BaCaAl7Ga (space group P2, no. 3) / DFT (PBE) / density of states within about 0.4 eV of the Fermi energy: 0.283 states/eV per atom / mixing enthalpy with respect to Cmmm BaCaAl8 and Cmmm BaCaGa8: 5.902 meV per atom